Computed values

## OH-terminated m-HfO2(-111) (terminal OH: 2.3 nm⁻², bridging OH: 2.3 nm⁻²), C atom (in C4H12N2Sb; bonded to 3 H and N; 1.1 Å above the adsorbate-free surface's top heavy atom; one of 3 alike) of the adsorbed product of the step O-H* + Sb(NMe2)3 → O-Sb(NMe2)2* + HNMe2, at a coverage of 0.76/nm²
PBEsol ΔSCF on r2SCAN+rVV10 geometries results
remark: its lab check passed, but had no case like this; the product may have lower forms; less sure, as electrons probably drifted into a level that the hole pulls down
C 1s core-level binding energy (CLBE, from the surface's pre-adsorption vacuum level, aligned to one measured peak): 290.72 eV

## clean Al(111), C atom (bonded to H and 2 C) of intact adsorbed hexafluoroacetylacetone (enol), at a coverage of 0.91/nm²
RPBE ΔSCF on r2SCAN+rVV10 geometries results
remark: its lab check passed, but had no case like this
C 1s binding energy (referenced to the Fermi level, calibrated to one measured line): 284.45 eV

## silanol-terminated SiO2 (α-cristobalite, (101) face) with 4.9 single ≡Si–OH sites per nm², C atom (in C2H7GaN; bonded to 3 H and C) of the adsorbed product of the step O-GaEt2* + NH3 → O-GaEt(NH2)* + C2H6 (earlier: GaEt3 binds at O-H and loses Et as C2H6), at a coverage of 0.61/nm²
r2SCAN ΔSCF on r2SCAN+rVV10 geometries results
remark: its lab check passed, but had no case like this; the product may have lower forms
C 1s core-level binding energy (CLBE, from the surface's pre-adsorption vacuum level, aligned to one measured peak): 290.32 eV

## bare Cu(111), C atom (bonded to 3 H and N; one of 2 alike) of intact adsorbed AlH3(NEtMe2), coverage 1.14 per nm²
RPBE ΔSCF on r2SCAN+rVV10 geometries results
remark: its lab check passed, but had no case like this; at best metastable, as a reacted form is lower; the hole is probably overscreened in this small cell; a charge-transfer final state, so the main line may lie higher
C 1s binding energy (referenced to the Fermi level, calibrated to one measured line): 287.04 eV

## bare cubic TaN(100), distorted, C atom (bonded to H and 2 C, and to Ta of the surface; C-C 1.36 to 1.47 Å, C-surface Ta 2.85 Å; one of 2 alike) of intact adsorbed MgCp2, coverage 0.65 per nm²
PBEsol ΔSCF on r2SCAN+rVV10 geometries results
remark: its lab check passed, but had no case like this; the thin slab distorts; the surface is metastable, as it has a lower form; partly dissociated, with a bond stretched by over 18%; the slab is probably too thin, so it may be 0.4 eV off
C 1s binding energy (referenced to the Fermi level, calibrated to one measured line): 284.59 eV

## hydroxylated monoclinic ZrO2(-111), with 4.5 bridging OH per nm², C atom (bonded to H, 2 C and Pt, and to Zr of the surface) of intact adsorbed Pt(MeCp)Me3, coverage 0.75 per nm²
PBEsol ΔSCF on r2SCAN+rVV10 geometries results
remark: its lab check passed, but had no case like this
C 1s core-level binding energy (CLBE, from the surface's pre-adsorption vacuum level, aligned to one measured peak): 289.27 eV

## bare, unpassivated NiSi(010) (space group No. 62, Pnma setting, b shortest), C atom (bonded to 2 H and 2 C; one of 2 alike) of intact adsorbed BuSH, at a coverage of 0.89/nm²
PBEsol ΔSCF on r2SCAN+rVV10 geometries results
remark: its lab check passed, but had no case like this; the thin slab distorts; the surface is metastable, as it has a lower form; at best metastable, as a reacted form is lower; the hole is probably overscreened in this small cell
C 1s binding energy (referenced to the Fermi level, calibrated to one measured line): 285.05 eV

## bare wurtzite ZnO(10-10), C atom (bonded to H and 2 O, and to O of the surface) of intact adsorbed HCOOH, coverage 0.75 per nm²
PBEsol ΔSCF on r2SCAN+rVV10 geometries results
remark: at best metastable, as a reacted form is lower
C 1s core-level binding energy (CLBE, from the surface's pre-adsorption vacuum level, aligned to one measured peak): 293.78 eV

## bare Ge(100), with buckled dimers (p(2×2)), C atom (bonded to H and 2 C, and to Ge of the surface) of intact adsorbed MgCp2, coverage 0.78 per nm²
PBEsol ΔSCF on r2SCAN+rVV10 geometries results
remark: its lab check passed, but had no case like this; partly dissociated, with a bond stretched by over 18%
C 1s core-level binding energy (CLBE, from the surface's pre-adsorption vacuum level, aligned to one measured peak): 289.30 eV

## bare anatase-phase TiO2 (101) substrate, C atom (in C3H7O; bonded to 3 H and C; one of 2 alike) of the adsorbed product of the step Ti(OiPr)4 → Ti(OiPr)3* + OiPr*, at a coverage of 0.86/nm²
r2SCAN ΔSCF on r2SCAN+rVV10 geometries results
remark: its lab check passed, but had no case like this; the product may have lower forms
C 1s core-level binding energy (CLBE, from the surface's pre-adsorption vacuum level, aligned to one measured peak): 290.19 eV

## clean β-Si3N4(0001) slab, C atom (bonded to 3 C and Ru) of intact adsorbed Ru(EtCp)2, at a coverage of 0.67/nm²
r2SCAN ΔSCF on r2SCAN+rVV10 geometries results
remark: its lab check passed, but had no case like this; the surface is metastable, as it has a lower form; partly dissociated, with a bond stretched by over 18%; less sure, as electrons probably drifted into a level that the hole pulls down
C 1s core-level binding energy (CLBE, from the surface's pre-adsorption vacuum level, aligned to one measured peak): 290.95 eV

## clean Mo(110), C atom (bonded to 3 H and C) of intact adsorbed Si(nPr)(OMe)3, at a coverage of 0.65/nm²
PBEsol ΔSCF on r2SCAN+rVV10 geometries results
remark: its lab check passed, but had no case like this; at best metastable, as a reacted form is lower; a charge-transfer final state, so the main line may lie higher
C 1s binding energy (referenced to the Fermi level, calibrated to one measured line): 286.44 eV